Within GGA-PBEsol, the (110) ZnCoIrZr surface in F-43m, cubic (8.7 Å film) is found to have a density of states within about 0.2 eV of the Fermi level of 0.639 states/eV per atom.
Within r2SCAN+SOC, InAgBa4 in P4/mmm, tetragonal is found to have a density of states within about 0.2 eV of the Fermi level of 1.143 states/eV per atom.
CdPb3SeTe3 in Cm, monoclinic was studied in HSE, where its mean electron mass equals 0.20 m_e.
the (10-11) Sn4Cu2Ag surface in R-3m, rhombohedral (11.2 Å film) was studied in SOGGA, where its work function equals 4.17 eV.
Al3GaPAs3 in Pmm2, orthorhombic was studied in HSE, where its theoretical widest gap near the Fermi level equals 2.005 eV and its theoretical gap between filled and empty levels equals 2.005 eV.
Within r²SCAN, V substituting for Mo in InMoO4F in C2/m (1 in 4) is found to have a theoretical widest gap near the Fermi level of 3.468 eV and a theoretical gap between filled and empty levels of 0.457 eV.
Mg3NiO4 in Cmmm was studied in r²SCAN, where its theoretical band gap equals 2.69 eV.
A bismuth dopant on a tellurium site (next to 1 Ag, 1 Cu and 2 In) in In4CuAg3Te8 in P-4, tetragonal (1 in 16) was studied in rev-vdW-DF2 (remark: doubtful: it includes the strain energy of another functional's geometry), where its substitution energy equals 1.13 eV.
Within MACE-MPA-0 (machine-learned potential), Sc4YN5 in C2/m, monoclinic is found to have an energy of formation of -1.88 eV/atom.
the (110) Ru5ZrSc4 surface in P4/mmm, tetragonal (9.0 Å film) was studied in HISS, where its theoretical band gap equals 0.00 eV.
the (100) HgCdSSe surface in Pmn2_1, orthorhombic (6.3 Å film) was studied in HISS, where its ionization energy equals 6.64 eV.
Within GGA-PBEsol, a neutral oxygen vacancy (site 1 of 3) in GaAgSe2O8 in C2/m, monoclinic (48-atom cell, from the pure elements) is found to have a defect formation energy of 0.78 eV.